Calculated properties

PBEsol+DMFT at 600 K predicts that NiO (Fm-3m) (double counting: following, kelvin: 600) has a smaller of the magnetic-ion shares of the valence and conduction band edge states in DMFT, taken as 0 when no gap exists or a wide band sets it of 0.0 %.